First-principles data

tetragonal ordered Hf0.5Zr0.5SiO4 [I-4m2] by PBE -> hole effective mass (harmonic mean over directions) 2.485 mₑ
tetragonal KN3 [P4/mmm], in the unit cell of RbN3 by PBEsol (remark: doubtful) -> hole effective mass (harmonic mean over directions) 2.297 mₑ
tetragonal SnMgO2 [P4mm] by r2SCAN+rVV10 -> hole effective mass (harmonic mean over directions) 1.606 mₑ
willemite-II Si3N4, +0.8% [001] uniaxial strain by PBEsol (remark: doubtful) -> hole effective mass (harmonic mean over directions) 1.293 mₑ
monoclinic ordered Mg0.5Cd0.5ZnSiO4 [C2], -0.5% equibiaxial strain in (010) by WC -> hole effective mass (harmonic mean over directions) 3.089 mₑ
tetragonal Hf2ZrSnO8 [I-42m] by optB88-vdW -> hole effective mass (harmonic mean over directions) 1.602 mₑ
rhombohedral ScLuO3 [R-3c], in the unit cell of YLuO3 by vdW-DF2 -> hole effective mass (harmonic mean over directions) 0.816 mₑ
ScGaO3 [R3c] by PBE (remark: doubtful) -> hole effective mass (harmonic mean over directions) 2.012 mₑ
tetragonal ScPO4 [I-4] by r²SCAN (remark: doubtful) -> hole effective mass (harmonic mean over directions) 2.066 mₑ
Ge3Si3N8 [Pm] by PBEsol -> hole effective mass (harmonic mean over directions) 1.214 mₑ
rhombohedral Sc5In2N7 [R-3m], +0.75% equibiaxial strain in (0001) by PBE -> hole effective mass (harmonic mean over directions) 0.408 mₑ, strain energy per atom 1.690 meV/atom, mean biaxial stress (tension positive) 3.193 GPa
MnI2, sheet, on the lattice of CrI2 by PBE (remark: doubtful) -> hole effective mass (harmonic mean over directions) 0.515 mₑ
tetragonal Ag2SnBr4Cl2 [I4/mmm] by PBEsol (remark: doubtful) -> hole effective mass (harmonic mean over directions) 1.196 mₑ
cubic KTaO3 [Pm-3m], uniaxial strain ∥ [111]: -4.5%, transverse dimensions constant by PBE (remark: doubtful) -> hole effective mass (harmonic mean over directions) 1.488 mₑ
M'-YTaO4, at 15 gigapascals by MS2 -> hole effective mass (harmonic mean over directions) 1.842 mₑ
trigonal TiO2 [P3221], -0.8% [1-100] uniaxial strain by GFN1-xTB (tight binding) -> hole effective mass (harmonic mean over directions) 2.647 mₑ, strain energy per atom 0.157 meV/atom, σ (uniaxial, tension positive) -0.368 GPa; vs lab value: unstrained TiO2 (anatase, I41/amd): hole mass 0.8 m_e (298 K)
ScTaO4 [P-4m2] by LAK -> hole effective mass (harmonic mean over directions) 1.329 mₑ
tetragonal Ba3TiO5 [I4/mcm] by PBE (remark: doubtful) -> hole effective mass (harmonic mean over directions) 1.333 mₑ
trigonal Pb2SbBr [P3m1] by PBE -> hole effective mass (harmonic mean over directions) 0.765 mₑ
beta-quartz SiO2, -1% equibiaxial strain in (10-10) by PBEsol (remark: doubtful) -> hole effective mass (harmonic mean over directions) 2.452 mₑ
monoclinic Mg2CdO3 [C2/m], -0.75% equibiaxial strain in (100) by LDA (remark: doubtful) -> hole effective mass (harmonic mean over directions) 1.221 mₑ
Mg4ZrTiO8 [C2/m] by WC (remark: doubtful) -> hole effective mass (harmonic mean over directions) 1.786 mₑ
monoclinic ordered Mg0.5Zn0.5Cl2 [C2/m], -1.6% equibiaxial strain in (100) by PBE+D3(BJ) (remark: doubtful) -> hole effective mass (harmonic mean over directions) 1.320 mₑ
monoclinic ordered Mo0.25W0.75S1.5Se0.5 [Cm], uniaxial strain ∥ [001]: +1.6%, transverse dimensions constant by PBE+D3(BJ) -> hole effective mass (harmonic mean over directions) 0.689 mₑ, strain energy per atom 3.087 meV/atom, σ (uniaxial, tension positive) 3.559 GPa